{"formula": "AlB2-type HfB2", "sg": "P6/mmm", "xc": "DFT (r2SCAN)", "formation energy from the elements [eV/atom]": -1.08, "experimental value": "formation enthalpy = -334.7 kJ/mol, or -1.156 eV/atom (hexagonal, 298 K)"}
{"formula": "triclinic C₁₀H₁₂Cl₂AgN₄O₂", "sg": "P-1, triclinic", "xc": "HSE06+D3(BJ)", "volume [Å³ per atom]": 10.6}